First-principles data

At the RPBE level, Ga₂O₃ (R3̄c) (α-Al2O3 structure type, tensile axis ∥ [0001], other σij = 0) (remark: not checked against measurements; in r2SCAN an instability sets in before the peak) shows an engineering tensile strain at peak stress of 16.8 %.
At the RPBE level, CdS (P6₃mc) (wurtzite-type, stretched along [0001] with transverse and shear stresses relaxed to zero) (remark: not checked against measurements) shows an engineering tensile strain at peak stress of 13.1 %.
According to r²SCAN, MoSi₂ (P6₂22) (C40 structure, uniaxial tension along [21̄1̄0], all other stress components relaxed) (remark: not checked against measurements; treated as a metal, though r2SCAN gives it a small gap) has an engineering tensile strain at peak stress of 17.5 %.
According to r²SCAN, Si₂N₂O (Cmc2₁) (sinoite-type, axes ordered c < b < a, [010] uniaxial tension, transverse and shear stresses relaxed) (remark: not checked against measurements) has an engineering tensile strain at peak stress of 30 %.
At the GGA-PBEsol level, ZrO₂ (Pca2₁) (polar orthorhombic structure with a > c > b, pulled along [100], all other stress components relaxed to zero) (remark: not checked against measurements; the functionals may not fail in the same way) shows an engineering tensile strain at peak stress of 5.6 %.
According to r²SCAN, BAs (F4̄3m) (under [221] uniaxial tensile stress) (remark: not checked against measurements) has an engineering tensile strain at peak stress of 15 %.
At the GGA-PBEsol level, Al₂Pt (Fm3̄m) (CaF2-type, under uniaxial tensile stress along [221]) (remark: not checked against measurements; in r2SCAN an instability sets in before the peak) shows an engineering tensile strain at peak stress of 30 %.
At the r²SCAN level, BP (F4̄3m) (under [100] uniaxial tensile stress) (remark: not checked against measurements; in r2SCAN an instability sets in before the peak) shows an engineering tensile strain at peak stress of 35 %.
At the RPBE level, NiGe (Pnma) (MnP-type structure, axes b < a < c, in tension along [100], other stresses relaxed) (remark: not checked against measurements) shows an engineering tensile strain at peak stress of 25 %.
According to GGA-PBEsol, ZnS (F4̄3m) (under [110] uniaxial tensile stress) (remark: not checked against measurements) has an engineering tensile strain at peak stress of 25 %.
According to r²SCAN, NiSi₂ (Fm3̄m) (CaF2-type, under uniaxial tensile stress along [111]) (remark: not checked against measurements; in r2SCAN an instability sets in before the peak) has an engineering tensile strain at peak stress of 30 %.